DFT results

At the r²SCAN-D4/SMD//B3LYP-D4 level, the aqueous cleavage of the Ti-N bond of Ti(NH2)3-NHTi(NH2)3 (a cluster model of a nitrogen-rich nitride of Ti) by H2O2 (keeping its O-O bond) (3 further explicit waters, etchant at 1 mol/L, a path on which the metal first binds the new group) (remark: this method missed its lab check; the change with temperature is unreliable; another path, with a much lower barrier, may be taken instead; the metal has fewer neighbors than in many solids, so may react far more easily than its film; the metal may hold too few waters; ωB97M-V's barriers on metals are below measured ones; forms with a further bridge, which can be much lower, were left out) shows a log10 of the per-bond transition state theory rate in s⁻¹ at 80 °C in 1 M etchant of 7.3.
According to DLPNO-CCSD(T)/CBS//B3LYP-D4 plus ωB97M-V/SMD solvation, the Si–H bond-breaking reaction of SiGe with HF in aqueous media (cluster model: SiH2(GeH3)–H) (3 further explicit waters, etchant at 1 mol/L, associative path) (remark: this method missed its lab check; the change with temperature is unreliable) has a log10 of the per-bond transition state theory rate in s⁻¹ at 80 °C in 1 M etchant of -2.2.
At the r²SCAN-D4/SMD//B3LYP-D4 level, the aqueous oxidation of the Si-H bond of Si-H on the dimer of a nine-atom cage cut from Si(100) and capped with H (a cluster model of silicon) by HO2⁻ (3 further explicit waters, etchant at 1 mol/L, multistep oxidation) (remark: this method missed its lab check; the change with temperature is unreliable) shows a log10 of the per-bond transition state theory rate in s⁻¹ at 80 °C in 1 M etchant of 6.1.
According to LC-ωPBE-D3(BJ)/SMD//B3LYP-D4, the aqueous cleavage of the Si-H bond of Si(OSiH3)(SiH3)(OH)-H (a cluster model of silicon with oxygen) by HF (3 further explicit waters, etchant at 1 mol/L, associative path) (remark: this method missed its lab check; the change with temperature is unreliable) has a log10 of the per-bond transition state theory rate in s⁻¹ at 80 °C in 1 M etchant of 0.5.
At the PBE0-D3(BJ)/SMD//B3LYP-D4 level, the aqueous oxidation of the Si-Si bond of SiH2(OH)-SiH2F (a cluster model of silicon) by HO2⁻ (3 further explicit waters, etchant at 1 mol/L, multistep oxidation) (remark: this method missed its lab check; the change with temperature is unreliable) shows a log10 of the per-bond transition state theory rate in s⁻¹ at 80 °C in 1 M etchant of 9.7.
At the PBE0-D3(BJ)/SMD//B3LYP-D4 level, the aqueous cleavage of the Si-O bond of Si(CH3)-O at a corner of the cage Si4O6, whose other corners bear H (a cluster model of a low-k organosilicate) by HF2⁻ (3 further explicit waters, etchant at 1 mol/L, associative path) (remark: this method missed its lab check; the change with temperature is unreliable) shows a log10 of the per-bond transition state theory rate in s⁻¹ at 80 °C in 1 M etchant of 3.4.
At the r²SCAN-D4/SMD//B3LYP-D4 level, the aqueous cleavage of the Si-O bond of Si(OSiH3)(CH3)2-OSiH3 (a cluster model of a low-k organosilicate) by water (3 further explicit waters, in pure water, associative path) (remark: this method missed its lab check; the change with temperature is unreliable) shows a decadic logarithm of the Eyring–Polanyi rate per bond in s⁻¹ at 80 °C in neat water of -6.6 and a decadic logarithm of the Eyring–Polanyi rate per bond in s⁻¹ at 160 °C in neat water of -4.6.
At the ωB97M-V/C-PCM//B3LYP-D4 level, the Si etch reaction in which OH⁻(aq) accompanied by N(CH3)4⁺(aq) cleaves the Si-Si bond of the model cluster Si(SiH3)2(OH)-SiH3 (3 further explicit waters, etchant at 1 mol/L, its parts already together, associative path) (remark: this method missed its lab check; the change with temperature is unreliable) shows a base-10 logarithm of the per-bond Eyring rate in s⁻¹ at 80 °C and a pre-associated etchant concentration of 1 mol L⁻¹ of 5.6.
At the LC-ωPBE-D3(BJ)/SMD//B3LYP-D4 level, the Si-N bond-breaking reaction in wet etching of silicon nitride by aqueous HF plus H3O⁺ (cluster model Si(OH)3-NHSi(OH)3) (3 further explicit waters, etchant at 1 mol/L, its parts already together, associative path) (remark: this method missed its lab check; the change with temperature is unreliable; ωB97M-V's Si-N barriers are far below those from measured etch rates) shows a base-10 logarithm of the per-bond Eyring rate in s⁻¹ at 80 °C and a pre-associated etchant concentration of 1 mol L⁻¹ of 7.6.
At the r²SCAN-D4/SMD//B3LYP-D4 level, the aqueous-phase attack of the NH2O⁻ ion that cleaves the Si–N bond of SiF3-N(SiH3)2 (a cluster representing silicon nitride) (3 further explicit waters, etchant at 1 mol/L, associative path) (remark: this method missed its lab check; the change with temperature is unreliable; rough, as its top isn't a saddle; ωB97M-V's Si-N barriers are far below those from measured etch rates) shows a log10 of the per-bond transition state theory rate in s⁻¹ at 80 °C in 1 M etchant of -30.0.
At the LC-ωPBE-D3(BJ)/SMD//B3LYP-D4 level, the aqueous oxidation of the In-As bond of In(OH)2(H2O)-AsH2 (a cluster model of InAs) by Cl2 (3 further explicit waters, etchant at 1 mol/L, multistep oxidation) (remark: this method missed its lab check; the change with temperature is unreliable; the metal has fewer neighbors than in many solids, so may react far more easily than its film; the metal may hold too few waters; ωB97M-V's barriers on metals are below measured ones) shows a log10 of the per-bond transition state theory rate in s⁻¹ at 80 °C in 1 M etchant of 5.7.
According to r²SCAN-D4/SMD//B3LYP-D4, the aqueous cleavage of the Si-Cl bond of Si(OH)3-Cl by acid hydrolysis with H3O⁺ (3 further explicit waters, etchant at 1 mol/L, associative path) (remark: this method missed its lab check; the change with temperature is unreliable; probably too high, as the hydronium must stay beside the bond) has a log10 of the per-bond transition state theory rate in s⁻¹ at 80 °C in 1 M etchant of 1.8 and a log10 of the per-bond transition state theory rate in s⁻¹ at 160 °C in 1 M etchant of 1.9.
At the r²SCAN-D4/SMD//B3LYP-D4 level, the aqueous cleavage of the Ge-O bond of Ge(GeH3)3-OH (a cluster model of germanium) by HF with H3O⁺ (3 further explicit waters, etchant at 1 mol/L, its parts already together, associative path) (remark: this method missed its lab check; the change with temperature is unreliable) shows a base-10 logarithm of the per-bond Eyring rate in s⁻¹ at 80 °C and a pre-associated etchant concentration of 1 mol L⁻¹ of 8.4.
At the LC-ωPBE-D3(BJ)/SMD//B3LYP-D4 level, the reaction of the HF2⁻ anion with Ge(SiH3)(OH)2–SiH3 (model compound for SiGe) that cleaves the Ge–Si linkage in water (3 further explicit waters, etchant at 1 mol/L, associative path) (remark: this method missed its lab check; the change with temperature is unreliable; ωB97M-V's barriers for Ge and SiGe are far above those from measured etch rates) shows a log10 of the per-bond transition state theory rate in s⁻¹ at 80 °C in 1 M etchant of -10.9.
According to ωB97M-V/C-PCM//B3LYP-D4, aqueous Si–N cleavage of the Si(OH)3-NHSiH3 cluster model of SiN_x with water as the reactant and H2SO4 as the promoter (3 further explicit waters, etchant at 1 mol/L, its parts already together, associative path) (remark: this method missed its lab check; the change with temperature is unreliable; ωB97M-V's Si-N barriers are far below those from measured etch rates) has a base-10 logarithm of the per-bond Eyring rate in s⁻¹ at 80 °C and a pre-associated etchant concentration of 1 mol L⁻¹ of 7.9 and a base-10 logarithm of the per-bond Eyring rate in s⁻¹ at 160 °C and a pre-associated etchant concentration of 1 mol L⁻¹ of 6.9.
According to ωB97M-V/C-PCM//B3LYP-D4, NH4⁺-assisted cleavage by F⁻ of the Si–O bond in a Si(OSiH3)F2-OSiH3 cluster representing SiO2 in water (3 further explicit waters, etchant at 1 mol/L, its parts already together, associative path) (remark: this method missed its lab check; the change with temperature is unreliable) has a base-10 logarithm of the per-bond Eyring rate in s⁻¹ at 80 °C and a pre-associated etchant concentration of 1 mol L⁻¹ of 3.2.